First-principles data

Formula & Space group & Functional & Result \\
\hline
orthorhombic Ca$_3$Mn$_2$O$_7$ & Cmc2$_1$ & r2SCAN+U & Λ$_{50}$ (r2SCAN+U phonon BTE, 300 K) 39.3 nm; r2SCAN+U BTE 4ph share of heat-carrying phonon scattering at T = 300 K 9.3 % \\
CaMg$_{14}$FeO$_{16}$ & Pmmm & r2SCAN+U & Λ$_{50}$ (r2SCAN+U phonon BTE, 300 K) 146.6 nm; r2SCAN+U BTE 4ph share of heat-carrying phonon scattering at T = 300 K 4.6 % \\
rhombohedral NdFe3(BO3)4 (neodymium iron borate) & R32, no. 155 & r2SCAN+U & Λ$_{50}$ (r2SCAN+U phonon BTE, 300 K) 8.9 nm; r2SCAN+U BTE 4ph share of heat-carrying phonon scattering at T = 300 K 17.2 % \\
NiV2O6 & C2/c & r2SCAN+U & Λ$_{50}$ (r2SCAN+U phonon BTE, 300 K) 5.5 nm; r2SCAN+U BTE 4ph share of heat-carrying phonon scattering at T = 300 K 27.5 % \\
La$_4$MgMo$_2$O$_{12}$ & P-1 & r2SCAN+U & Λ$_{50}$ (r2SCAN+U phonon BTE, 300 K) 36.1 nm; r2SCAN+U BTE 4ph share of heat-carrying phonon scattering at T = 300 K 5.9 %; normalised phonon thermal conductivity κ$_{ph}$/κ$_{ph}$,bulk at grain size d = 50 nm and T = 300 K (r2SCAN+U) 66 % \\
Ni$_4$TiGeO$_8$ & F-43m & r2SCAN+U & Λ$_{50}$ (r2SCAN+U phonon BTE, 300 K) 132.0 nm; r2SCAN+U BTE 4ph share of heat-carrying phonon scattering at T = 300 K 3.1 % \\
Zn2NiTa2O8 & C2/c & r2SCAN+U & Λ$_{50}$ (r2SCAN+U phonon BTE, 300 K) 51.0 nm; r2SCAN+U BTE 4ph share of heat-carrying phonon scattering at T = 300 K 6.2 % \\
GdY3V4O16 & C222 & r2SCAN+U & Λ$_{50}$ (r2SCAN+U phonon BTE, 300 K) 32.9 nm; r2SCAN+U BTE 4ph share of heat-carrying phonon scattering at T = 300 K 7.3 % \\
LaCrTeO$_6$ & P-31c & r2SCAN+U & Λ$_{50}$ (r2SCAN+U phonon BTE, 300 K) 25.1 nm; r2SCAN+U BTE 4ph share of heat-carrying phonon scattering at T = 300 K 4.4 % \\
Mg$_4$VO$_5$ & I4/m & r2SCAN+U & Λ$_{50}$ (r2SCAN+U phonon BTE, 300 K) 71.1 nm; four-phonon contribution to the total scattering of heat-carrying phonons at 300 K (r2SCAN+U) 6.22 % \\
ScMoO$_2$ & C2/c & r2SCAN+U & Λ$_{50}$ (r2SCAN+U phonon BTE, 300 K) 87.7 nm; r2SCAN+U BTE 4ph share of heat-carrying phonon scattering at T = 300 K 8.4 % \\
TiV$_2$O$_4$ & Fd-3m & r2SCAN+U & Λ$_{50}$ (r2SCAN+U phonon BTE, 300 K) 89.9 nm; r2SCAN+U BTE 4ph share of heat-carrying phonon scattering at T = 300 K 6.9 %; gain in phonon thermal conductivity at 300 K with a single isotope per element (r2SCAN with a Hubbard U) 0.52 % \\
Al$_2$V$_2$O$_7$ & C2/c & r2SCAN+U & Λ$_{50}$ (r2SCAN+U phonon BTE, 300 K) 11.2 nm; r2SCAN+U BTE 4ph share of heat-carrying phonon scattering at T = 300 K 9.0 % \\
delafossite CuFeO$_2$ & - & r2SCAN+U & Λ$_{50}$ (r2SCAN+U phonon BTE, 300 K) 81.8 nm; r2SCAN+U BTE 4ph share of heat-carrying phonon scattering at T = 300 K 20.0 % \\
Ni2GeO4 & Fd-3m & r2SCAN+U & Λ$_{50}$ (r2SCAN+U phonon BTE, 300 K) 183.3 nm; r2SCAN+U BTE 4ph share of heat-carrying phonon scattering at T = 300 K 2.9 %; gain in phonon thermal conductivity at 300 K with a single isotope per element (r2SCAN with a Hubbard U) 3.4 % \\
YMg$_{30}$NiO$_{32}$ & P4/mmm & r2SCAN+U & Λ$_{50}$ (r2SCAN+U phonon BTE, 300 K) 339.5 nm; r2SCAN+U BTE 4ph share of heat-carrying phonon scattering at T = 300 K 3.4 % \\
Mg$_6$ZnMnO$_8$ & P4/mmm & r2SCAN+U & Λ$_{50}$ (r2SCAN+U phonon BTE, 300 K) 162.0 nm; r2SCAN+U BTE 4ph share of heat-carrying phonon scattering at T = 300 K 6.3 % \\
MgFeTi4O10 & Amm2 & r2SCAN+U & Λ$_{50}$ (r2SCAN+U phonon BTE, 300 K) 58.7 nm; r2SCAN+U BTE 4ph share of heat-carrying phonon scattering at T = 300 K 6.9 % \\
GdMoO$_4$Cl & C2/m & r2SCAN+U & Λ$_{50}$ (r2SCAN+U phonon BTE, 300 K) 14.7 nm; r2SCAN+U BTE 4ph share of heat-carrying phonon scattering at T = 300 K 22.0 % \\
Cu2NiSiO5 & C2/m & r2SCAN+U & Λ$_{50}$ (r2SCAN+U phonon BTE, 300 K) 75.3 nm; r2SCAN+U BTE 4ph share of heat-carrying phonon scattering at T = 300 K 9.2 % \\
CaVP$_2$O$_7$ & P-1 & r2SCAN+U & Λ$_{50}$ (r2SCAN+U phonon BTE, 300 K) 8.8 nm; r2SCAN+U BTE 4ph share of heat-carrying phonon scattering at T = 300 K 13.8 % \\
TiVO3 & R3c & r2SCAN+U & Λ$_{50}$ (r2SCAN+U phonon BTE, 300 K) 35.7 nm; r2SCAN+U BTE 4ph share of heat-carrying phonon scattering at T = 300 K 3.3 % \\
rhombohedral BiFeO3 & R3c & r2SCAN+U & Λ$_{50}$ (r2SCAN+U phonon BTE, 300 K) 52.5 nm; r2SCAN+U BTE 4ph share of heat-carrying phonon scattering at T = 300 K 14.3 % \\
α-MnB$_2$O$_4$ & - & r2SCAN+U & Λ$_{50}$ (r2SCAN+U phonon BTE, 300 K) 9.7 nm; r2SCAN+U BTE 4ph share of heat-carrying phonon scattering at T = 300 K 10.0 % \\
PtVO$_4$ & I4$_1$md & r2SCAN+U & Λ$_{50}$ (r2SCAN+U phonon BTE, 300 K) 97.4 nm; r2SCAN+U BTE 4ph share of heat-carrying phonon scattering at T = 300 K 3.0 % \\
Mg2Ni2Ta2O9 & P-3c1 & r2SCAN+U & Λ$_{50}$ (r2SCAN+U phonon BTE, 300 K) 85.7 nm; r2SCAN+U BTE 4ph share of heat-carrying phonon scattering at T = 300 K 4.0 %; normalised phonon thermal conductivity κ$_{ph}$/κ$_{ph}$,bulk at grain size d = 50 nm and T = 300 K (r2SCAN+U) 43.2 % \\
ScCrAsO$_6$ & Cc & r2SCAN+U & Λ$_{50}$ (r2SCAN+U phonon BTE, 300 K) 42.0 nm; r2SCAN+U BTE 4ph share of heat-carrying phonon scattering at T = 300 K 2.9 % \\
NiMnP$_2$O$_7$ & C2 & r2SCAN+U & Λ$_{50}$ (r2SCAN+U phonon BTE, 300 K) 4.6 nm; r2SCAN+U BTE 4ph share of heat-carrying phonon scattering at T = 300 K 25.6 % \\
MgMn(CO$_3$)$_2$ & R-3 & r2SCAN+U & Λ$_{50}$ (r2SCAN+U phonon BTE, 300 K) 17.7 nm; r2SCAN+U BTE 4ph share of heat-carrying phonon scattering at T = 300 K 9.2 % \\
MnGa$_2$O$_4$ & Imma & r2SCAN+U & Λ$_{50}$ (r2SCAN+U phonon BTE, 300 K) 123.6 nm; r2SCAN+U BTE 4ph share of heat-carrying phonon scattering at T = 300 K 4.8 % \\
BaCr$_2$O$_6$ & Cmcm & r2SCAN+U & Λ$_{50}$ (r2SCAN+U phonon BTE, 300 K) 3.2 nm; r2SCAN+U BTE 4ph share of heat-carrying phonon scattering at T = 300 K 16.9 % \\
MgNi$_4$O$_8$ & R-3m & r2SCAN+U & Λ$_{50}$ (r2SCAN+U phonon BTE, 300 K) 76.6 nm; r2SCAN+U BTE 4ph share of heat-carrying phonon scattering at T = 300 K 3.0 % \\